r2SCAN gives Au substituting for Pt in Zr2PtSi2 [P4/mbm] (1 in 6) a N(E) within ~0.4 eV of E_F of 0.393 states/eV per atom.